First-principles data

formula	space group	case	theory	result
HoPt₅Si(111) slab	P4/mmm, No. 123	-	r2SCAN meta-GGA	surface energy per unit area 1.93 J/m²
ZrTi₃N₄	Cmmm, No. 65	-	DFT (PBEsol)	volume 9.9 Å^3/atom
La2Ru	Pnma	(001) surface	r2SCAN meta-GGA	surface energy per unit area 0.74 J/m²
ZnBeSn₂N₄	I4̄, No. 82	-	r2SCAN meta-GGA	magnetic moment per atom 0.00 μB per atom
Cu₃BS₄	I4̄2m, No. 121	-	r2SCAN meta-GGA	shear modulus 39 GPa; modulus of elasticity 104 GPa
Sc₂IrIn₈	P4/mmm, No. 123	-	r2SCAN meta-GGA	D_calc 8.15 g/cc; decomposition energy ΔE_d (compound minus competing phases) -1 meV per atom; crystal binding energy relative to isolated atoms 3.52 eV atom⁻¹; total density of states (TDOS) at E_F 0.37 per eV per atom
RuNbO₄	C2/m, No. 12	no spin	r2SCAN meta-GGA	volume 11.1 Å^3/atom
RbBiSe₂(101̄7) slab	R3̄m, No. 166	-	r²SCAN+rVV10	surface energy per unit area 0.40 J/m²
Fe3B2	P4/mbm	(111) surface	r2SCAN meta-GGA	surface energy per unit area 2.89 J/m²
InSbSe(001) slab	Pnma, No. 62	-	r²SCAN+rVV10	surface energy per unit area 0.17 J/m²
Mn2V3O8	P63	u: 8.0, double counting: following, bands: pbesol, kelvin: 600	PBEsol+DMFT at 600 K with U = 8 eV	magnetic-ion character at the poorer band edge in DMFT, set to 0 if gapless or if a wide band determines the gap 83 %
Ba₄P₂O	Cmce, No. 64	-	diffusion Monte Carlo on cohesion (with LDA's fixed nodes, against r²SCAN)	diffusion Monte Carlo correction to the cohesive energy -0.19 eV atom⁻¹
Ti₅TaC₆	C2/m, No. 12	-	PBEsol+DMFT at 600 K with a fixed double counting, paramagnetic	charge gap of the paramagnetic DMFT solution 0.0 eV; mass enhancement m*/m from DFT+DMFT 1.06; linear specific-heat coefficient γ (DMFT, per f.u.) 6.0 mJ/(mol K²); largest equal-time local moment along one axis in DMFT 1.49 Bohr magnetons; maximum persistent local magnetic moment along one axis in the paramagnetic state (DMFT) 0.06 Bohr magnetons
Mn₃Pd₅Sn₂	R3̄m, No. 166	-	r2SCAN meta-GGA	D_calc 9.66 g/cc; decomposition energy ΔE_d (compound minus competing phases) 15 meV per atom; crystal binding energy relative to isolated atoms 4.19 eV atom⁻¹; total density of states (TDOS) at E_F 0.41 per eV per atom
YCu₄In	F4̄3m, No. 216	-	r2SCAN meta-GGA	bulk modulus B 116 GPa
fluorite PaO₂	-	-	r2SCAN meta-GGA	ΔE (rutile) 149 meV per atom